[rev-vdW-DF2] bilayer of WSSe (S-W-Se from the bottom) on WSe2 sliding from AbA BaB to AbA CbC stacking, stacking written from the bottom layer up, anion sites capitalized, lattice mismatch fully accommodated by strain (remark: not checked against measurements; sensitive to the choice of valence shells): interlayer binding energy (in AbA BaB stacking) = 22.73 meV/Å², sliding barrier (out of AbA BaB stacking) = 25.21 meV per unit cell, sliding barrier per area (out of AbA BaB stacking) = 2.731 meV/Å², sliding barrier (out of AbA CbC stacking) = 5.38 meV per unit cell, peak interlayer shear stress (out of AbA BaB stacking) = 589 MPa
[PBE0-D3(BJ)//ωB97X-D3(BJ)] Se(OH)⁻ formation by electron attachment to gas-phase SeO(OH) with loss of a neutral oxygen atom (remark: not checked against measurements): thermochemical threshold energy at 0 K = 2.44 eV
[rev-vdW-DF2] Rh(CH3NC(CH3)NCH2)(CO)2 adsorbed on Al/Rh-terminated RhAl(110) (remark: this method missed its lab check; some starts fell apart, so it may be short-lived): formation energy (against Rh(s), CH4(g), NH3(g), H2O(g) and H2(g)) = 6.46 eV
[r²SCAN+rVV10] polar Pca2_1 Hf0.5Zr0.5O2(001) slab between the (110) faces of two molybdenum electrodes shorted together, 8 cation planes thick, ordered alloy, bcc Mo strained to fit the film, abrupt single-domain model, polarization counted from cubic fluorite, with 1/2 O added and 1/2 H added for each outermost cation at its top interface (remark: not checked against measurements; such voltages were far off in lab checks, mostly with the wrong sign): built-in voltage (top electron barrier minus bottom, at zero displacement field) = 0.14 V
[r²SCAN+rVV10//rev-vdW-DF2] Mo(PF3)6 on the Si-terminated (110) surface of Mo3Si (remark: the same calculation in rev-vdW-DF2 missed its lab check): adsorption energy (negative if bound) = -0.65 eV, formation energy (against Mo(s), HF(g), PH3(g) and H2(g)) = -13.39 eV
[B2GP-PLYP-D3(BJ)//ωB97X-D3(BJ)] the gas-phase dissociation Nb(O)H2 → Nb(O)H + H (remark: not checked against measurements): bond dissociation energy at 0 K = 2.84 eV
[rev-vdW-DF2//r²SCAN+rVV10] amorphous SiO2 slab with an areal density of 4.1 OH per nm², etch step (*O)3Si(OH) + HF(g) → (*O)2SiF(OH) + *OH (HF breaking the Si-O back bond), 1.45 nm² cell, Si site starting with 1.60, 1.63, 1.64 and 1.64 Å bonds to O (remark: not checked against measurements; one patch of a glass that a learned potential made; one site of one small amorphous model; the surface is metastable, as it has a lower form): adsorption energy before reaction (negative if bound) = -0.56 eV, reaction energy (from the separated reactants to the product) = -1.08 eV, reaction energy (from the separated reactants to the product, at the best site found) = -1.55 eV
[ωB97M-V//ωB97X-D3(BJ)] gas-phase reaction HfCpCl3 + SiF(OSiH3)3 → HfCl3F + Si(OSiH3)3(cyclo[CHCHCHCHCH]), second reactant: a molecular model of a fluoride; surface modeled: silica: Eckart tunneling factor at the highest transition state (100 °C) = 1, Eckart tunneling factor at the highest transition state (200 °C) = 1, Eckart tunneling factor at the highest transition state (300 °C) = 1, Eckart tunneling factor at the highest transition state (400 °C) = 1
[rev-vdW-DF2] reaction Rh(EtCp)(CO)2(g) + 16 H2O(g) → Rh(s) + 9 CO2(g) + 41/2 H2(g) (remark: this method missed its lab check, putting depositions too far uphill): electronic reaction energy = 6.61 eV, reaction free energy with each gas at 1 bar (200 °C) = -3.15 eV, reaction free energy with each gas at 1 bar (300 °C) = -4.43 eV, reaction free energy with each gas at 1 bar (400 °C) = -5.77 eV
[HSE] zinc-blende silicon carbide, P-O pair (P_Si–O_C), ground-state structure at each charge state q (remark: not checked against measurements): change in formation energy at a hydrostatic volume change of -1.5% (charge +1, Fermi level at the valence band top) = 8 meV, change in formation energy at a hydrostatic volume change of +1.5% (charge +1, Fermi level at the valence band top) = -10 meV, change in formation energy at -2% biaxial strain in the (001) plane in the most favourable orientation (charge +1, Fermi level at the valence band top) = 53 meV, change in formation energy at +2% biaxial strain in the (001) plane in the most favourable orientation (charge +1, Fermi level at the valence band top) = 104 meV, change in formation energy at -1% strain under uniaxial stress along [110] in the most favourable orientation (charge +1, Fermi level at the valence band top) = -16 meV, change in formation energy at +1% strain under uniaxial stress along [110] in the most favourable orientation (charge +1, Fermi level at the valence band top) = -60 meV
[rev-vdW-DF2] reaction Cu(hfac)2* → Cu(hfac)* + hfac* on Al-terminated θ-CuAl2(001) precovered with 3.8 CH3 per nm², 1.83 nm² cell, hfac: hexafluoroacetylacetonate (remark: the saddle has no imaginary mode on a rigid slab; the surface itself rearranges; the search may have missed a lower arrangement of the layer): Cu-O distance in the transition state (breaking bond) = 3.05 Å, net Bader charge on the adsorbate in the transition state = -5.12 e, zero-point correction to the forward barrier = -0.01 eV
[r²SCAN ΔSCF on r²SCAN+rVV10 geometries] a-HfO2 functionalized with OH at 6.7 groups/nm², surface Hf atom (bonded to 6 O, and to S of the adsorbate; 3.3 Å below the adsorbate-free surface's top heavy atom) beside intact adsorbed MeSH, coverage 0.84 × 10¹⁴ cm⁻² (remark: its lab check passed, but had no case like this; one small patch, and a learned potential made the glass; less sure for a transition metal in a compound): core-level Hf 4f7/2 binding-energy shift (relative to the substrate's own line) = 0.21 eV, initial-state part of the Hf 4f7/2 shift (relative to the substrate's own line) = 0.16 eV, final-state (screening) part of the Hf 4f7/2 shift (relative to the substrate's own line) = 0.05 eV